| Crystal | Symmetry | Theory | Remark | Result |
|---|---|---|---|---|
| trigonal PtBi₂Te₂Se₃ | P3̄m1 | r2SCAN+D4 | - | average volume per atom 28.2 Å^3/atom |
| GeI2 | P63/mmc | r2SCAN+D4 | - | m*_DOS,e 0.89 m₀; minimum CB to CB+1 separation ΔE_min around the CBM 0.36 eV; smallest principal value of the conduction-band effective mass tensor 0.56 m₀; largest principal value of the conduction-band effective mass tensor 0.57 m₀; splitting between the lowest and next conduction bands at the conduction band minimum 0.56 eV; m*_DOS,h 4.05 m₀ |
| monoclinic Ti₄Cd₃S₈Cl₆ | C2/m | an independent-particle absorption spectrum (r2SCAN+D4, shifted to HSE06's gap) | by direct transitions alone, 0.43 eV above the indirect gap | absorption onset (α = 1 μm⁻¹) 1.79 eV |
| tetragonal Al₂Cd₂La | I4/mmm | GGA-PBEsol | - | average volume per atom 22.5 Å^3/atom |